{"compound": "amorphous ternary oxide containing indium and gallium in a mole ratio of 1 to 2", "system": "Ga atom (neighbours O at 1.85, 1.94, 2.05 and 2.05 Å; H at 1.72 Å; nearest metal Ga at 2.96 Å; 1.72 Å from the defect) at an O vacancy holding one H (charge +1; as H on metal; the missing O was bonded to 1 In and 2 Ga; nearest metals Ga at 1.9 Å, In at 2.3 Å, Ga at 2.5 Å, Ga at 2.8 Å and Ga at 3.5 Å)", "method": "HSE06 ΔSCF on r2SCAN geometries", "remark": "not checked against measurements; a learned potential made the glass; without the cell's charged background, about 0.2 eV higher per unit of positive charge", "core-level Ga 2p binding-energy shift (relative to its element's mean in the defect-free film) [eV]": 0.25}